formula	symmetry	system	functional	theoretical band gap [eV]	expt.
NaLaZrO4	P4/nmm	-	HSE06	4.94	-
Hf2SSeTe2	Pm	-	optB88-vdW	0.00	-
B2PAs	Pmc2_1, No. 26	biaxial ε∥ = +2.4%, (001) plane	HSE06	1.38	-
aluminum antimonide AlSb	P4_2/mnm, No. 136	-	LC-ωPBE	5.48	AlSb (F-43m): band gap 1.58 eV (indirect)
Ca4TeSe3	R-3m, No. 166	in the unit cell of Sr4TeSe3	RS-DDH+SOC	2.85	-
barium magnesium zirconium selenide BaMgZrSe4	P4/nbm, No. 125	biaxial ε∥ = +1.6%, (001) plane	DSH	4.17	-
hafnium tin platinum selenide HfSnPtSe6	R3, No. 146	pressure: 1.5 GPa	HSE12s	1.08	-
SrLaPSe	R3m, No. 160	-	MS2	1.26	-